First-principles data

With r2SCAN+rVV10 with HSE06 band edges, we obtain for NdRhO3(100) with a Pd(110) overlayer (remark: this method failed a lab check: a barrier's change between two metals on one substrate; 4f levels left out) a Schottky barrier Φn of 1.18 eV and a Schottky barrier Φp of 1.09 eV. With r2SCAN+rVV10, we obtain for the cubic SrZrO3(100)/PdP2O6(010) interface a minimum interfacial distance of 2.24 Å. With r2SCAN+rVV10, we obtain for Pd(111) on top of lithium niobate-type LiNbO3(11−20) (remark: this method failed a lab check: a work of adhesion's change between two substrates) a work of interfacial separation per unit area of 1.07 J/m^2, a Wad (capped at 2γ_metal) of 1.07 J/m^2 and an equilibrium wetting angle θeq of 116 deg. With r2SCAN+rVV10, we obtain for the FeSe2(101)/BaSnO3(100) interface an interface separation energy of 0.768 J/m^2, a minimum interfacial distance of 2.74 Å and an interface dipole of -0.603 eV. Calculations on Tm2O2S(0001) with a ScPt(110) overlayer with r2SCAN+rVV10 with HSE06 band edges (remark: this method failed a lab check: a barrier's change between two metals on one substrate; 4f levels left out) yield a Schottky barrier Φn of 1.26 eV and a Schottky barrier Φp of 2.88 eV. With r2SCAN+rVV10, we obtain for the Ag(111)/PtS(101) interface a minimum interfacial distance of 2.42 Å and an interface dipole of -0.750 eV. With r2SCAN+rVV10, we obtain for the Pt(111)/RbNdO2(10-14) interface, lattice match 3 a minimum interfacial distance of 2.00 Å and an interface dipole of 2.54 eV. With HSE06 + SOC, we obtain for the In0.3125Ga0.6875As0.3125Sb0.6875–In0.1875Al0.0625Ga0.75As0.125Sb0.875 heterointerface, strained to InAs (001) a valence-band offset (In0.3125Ga0.6875As0.3125Sb0.6875 minus In0.1875Al0.0625Ga0.75As0.125Sb0.875) of -0.0814 eV and a calculated band gap Eg of In0.1875Al0.0625Ga0.75As0.125Sb0.875 of 0.477 eV.